First-principles data

Compound  Case  Method  Remark  Cobalt 2p3/2 core-electron binding energy shift (ΔCEBE) from the same level in the substrate [eV]
bare Co(0001)  surface Co atom (bonded to 9 Co, and to Cl of the adsorbate; 0.1 Å above the adsorbate-free surface's top heavy atom; one of 5 alike) beside the adsorbed product of the step AlCl3 → AlCl2* + Cl*, coverage 1.19 per nm²  RPBE ΔSCF on r2SCAN+rVV10 geometries  its lab check passed, but had no case like this; the product may have lower forms; about the mean of a spin-split line  -0.22